tetragonal TaNa2RbSe4 in I-42m, no. 121; PET-OMat-S (machine-learned potential); lowest zone-centre optic mode frequency (negative when imaginary): 50.04 1/cm